Calculated properties

ZnH8C6O4 (P-1) by DD-RSH-CAM with spin-orbit coupling => theoretical DD-RSH-CAM minimum direct gap minus fundamental gap 0.00 eV
MgGaAlTe4 (I-4) by DD-RSH-CAM with spin-orbit coupling => theoretical DD-RSH-CAM minimum direct gap minus fundamental gap 0.29 eV
orthorhombic ZnGaAlO4 (Imma) by DD-RSH-CAM with spin-orbit coupling => theoretical DD-RSH-CAM minimum direct gap minus fundamental gap 0.08 eV